First-principles data

PET-OMat-S+D3(BJ) (machine-learned potential) gives MgHgZn2Te4 [P3m1] a softest optical mode frequency at q = 0 (negative if unstable) of 21.95 cm⁻¹.